| formula | space group | case | theory | remark | maximum host-atom displacement [Å] |
|---|---|---|---|---|---|
| trigonal TiNbAlC | P-3m1 | neutral point defect H_{i}, supercell of 32 atoms | DFT-LDA | - | 0.076 |
| trigonal Sn2S2SeTe | P3m1 | neutral point defect H_{i}, supercell of 36 atoms | PBE+D3(BJ) | - | 0.256 |
| hexagonal MgGa3 | P63/mmc | neutral point defect H_{i}, supercell of 24 atoms | r²SCAN | - | 0.502 |
| cubic BaPbNb2O6 | Fm-3m | neutral point defect Ba_{i}, supercell of 30 atoms | GGA-PBEsol | - | 1.569 |
| trigonal GeBi2Sb2S7 | P3m1 | neutral point defect H_{i}, supercell of 36 atoms | rVV10 | - | 0.753 |
| α-LiGaO2 | R-3m | neutral H interstitial, 28-atom cell | DFT-LDA | - | 0.289 |
| orthorhombic RuGeS | Pmn21 | neutral point defect S_{i}, supercell of 24 atoms | r²SCAN | - | 1.171 |
| trigonal ordered Ge0.75Si0.25 | P3m1 | neutral point defect Ge_{i}, supercell of 36 atoms | GGA-PBEsol | - | 2.462 |
| SnC | R3m | neutral Cu interstitial, 32-atom cell | GGA-PBEsol | - | 0.125 |
| hexagonal tungsten phosphide | P-6m2 | neutral point defect W_{i}, supercell of 36 atoms | GGA-PBEsol | doubtful: the result may have an error that comes from the set-up or the analysis | 2.031 |
| Sn3GeO8 | Pmmm | neutral F interstitial, 24-atom cell | GGA-PBEsol | - | 0.877 |
| RuCuAl4 | P4/mmm | neutral C interstitial, 24-atom cell | r²SCAN | - | 0.200 |
| orthorhombic CoNiSi4 | Fddd | neutral point defect O_{i}, supercell of 24 atoms | GGA-PBE | - | 0.351 |
| rhombohedral Mo3IrO8 | R-3 | neutral point defect O_{i}, supercell of 24 atoms | GGA-PBE | - | 0.867 |
| rhombohedral HfTaCN | R3m | neutral point defect H_{i}, supercell of 28 atoms | DFT-LDA | - | 0.136 |
| silicon-I | - | neutral point defect Si_{i}, supercell of 54 atoms | r²SCAN | - | 0.082 |
| orthorhombic Ga3AlPAs3 | Amm2 | neutral point defect As_{i}, supercell of 32 atoms | GGA-PBE | - | 1.228 |
| trigonal barium antimonate | P-31m | neutral point defect Sb_{i}, supercell of 27 atoms | GGA-PBEsol | - | 0.929 |
| monoclinic manganese molybdate | P2/c | neutral point defect Li_{i}, supercell of 24 atoms | r²SCAN | not the ground state | 0.145 |
| trigonal GaGe2SbTe5 | P3m1 | neutral point defect F_{i}, supercell of 36 atoms | rVV10 | - | 1.024 |
| tetragonal SrAu2Se4 | I41/a | neutral point defect H_{i}, supercell of 28 atoms | DFT-LDA | - | 0.181 |
| hexagonal WSiC2 | P63mc | neutral point defect Si_{i}, supercell of 32 atoms | GGA-PBEsol | - | 0.192 |
| τ-Zr2Co21B6 | - | neutral point defect B_{i}, supercell of 29 atoms | GGA-PBE | - | 0.054 |
| hexagonal ordered In0.5Ga0.5S | P-6m2 | neutral point defect H_{i}, supercell of 32 atoms | PBE+D3(BJ) | - | 0.285 |